| Crystal | Symmetry | Theory | Remark | Formation energy [eV atom⁻¹] |
|---|---|---|---|---|
| tetragonal ZnSrF₄ | I4₁/a | GGA-PBEsol | - | -3.10 |
| ScBiSb2S3Te3 | Pm | rev-vdW-DF2 | - | -0.58 |
| MgCd2Zn3Te6 | Cm | PET-OMat-S (machine-learned potential) | - | -0.52 |
| rhombohedral BiIn₂S | R3̄m | DFT-LDA | - | -0.23 |
| tetragonal AgY₄Mg₃ | P4/mmm | GGA-PBEsol | - | -0.16 |
| AgAlFBr3 | P1 | BLYP | doubtful: it includes the strain energy of another functional's geometry | -1.48 |
| RbKH2I4 | I4 | r²SCAN | - | -0.98 |
| Ta2Nb2Cr6CoNi | P2/m | r²SCAN | - | 0.08 |